Computed values

Calculations on the titanium aluminum carbide Ti2AlC (P63/mmc) (MAX phase, [2-1-10] uniaxial tension, transverse stresses relaxed) with r²SCAN yield a Young's modulus (at small strain) of 303 GPa.
Calculations on FeAl (Pm-3m) (in tension along [111], other stresses relaxed) with r²SCAN (remark: a lower, probably false magnetic state was set aside) yield a Young's modulus (at small strain) of 384 GPa.
With r²SCAN, we obtain for the titanium oxide TiO2 (I41/amd) (anatase structure, uniaxial tension along [001], all other stress components relaxed) a Young's modulus (at small strain) of 122 GPa.
With r²SCAN, we obtain for the molybdenum silicide MoSi2 (P6222) (C40 crystal, stretched in the [10-10] direction, cell otherwise free to relax) (remark: treated as a metal, though r2SCAN gives it a small gap) a Young's modulus (at small strain) of 402 GPa.